Simulation summary

formula	space group	case	method	remark	result
Sc2CrIr5B2	P4/mbm	-	r2SCAN meta-GGA	-	rms vibrational amplitude of scandium along a single axis at T = 298 K 0.068 angstrom; rms vibrational amplitude of chromium along a single axis at T = 298 K 0.060 angstrom; rms vibrational amplitude of iridium along a single axis at T = 298 K 0.057 angstrom; rms vibrational amplitude of boron along a single axis at T = 298 K 0.072 angstrom
barium zirconium vanadium oxide (Ba3Zr2VO9)	C2/m	600 K	r2SCAN+U	-	a-axis lattice thermal conductivity 3.0 W m⁻¹ K⁻¹; LTC along the b-axis 2.7 W m⁻¹ K⁻¹; lattice thermal conductivity along the c axis 2.8 W m⁻¹ K⁻¹
BaCu(CO3)F2	P63/m	-	r2SCAN and HSE06	-	frequency ω of the strongest infrared-active mode 1421 cm-1; maximum IR mode intensity 3426 km/mol; sum of infrared (IR) band intensities 4845 km/mol; highest polar longitudinal optical phonon frequency 1524 cm-1
potassium sodium rhodium fluoride (K2NaRhF6)	Fm-3m	-	r2SCAN meta-GGA	has imaginary modes; without LO-TO splitting	highest optical phonon frequency at Γ 572 cm-1
Mg2GaPN4	Pmn21	-	r2SCAN meta-GGA	-	average vibrational frequency of the magnesium atoms 350 cm-1; average vibrational frequency of the gallium atoms 231 cm-1; average vibrational frequency of the phosphorus atoms 557 cm-1; average vibrational frequency of the nitrogen atoms 610 cm-1
Ba2TeSe	R-3m	holes	r2SCAN + SOC	-	highest power factor normalised by the relaxation time at 300 K 6.4 ×10¹⁰ W/(m K² s); highest power factor normalised by the relaxation time at 600 K 23 ×10¹⁰ W/(m K² s); highest power factor normalised by the relaxation time at 900 K 38 ×10¹⁰ W/(m K² s)
barium tin oxide (BaSn2O3)	C2/c	hole-type charge carriers	HSE06 + SOC	-	absolute Seebeck coefficient S(T = 900 K) at doping level N = 1e+18 cm⁻³ 661 uV/K; absolute Seebeck coefficient S(T = 900 K) at doping level N = 1e+19 cm⁻³ 462 uV/K; absolute Seebeck coefficient S(T = 900 K) at doping level N = 1e+20 cm⁻³ 266 uV/K; absolute Seebeck coefficient S(T = 900 K) at doping level N = 1e+21 cm⁻³ 92 uV/K
ZnB4O7	Cmcm	n-type conduction	HSE06 + SOC	-	max. power factor/τ (Seebeck magnitude ≥ 100 μV/K, T = 900 K) 17 ×10¹⁰ W/(m K² s)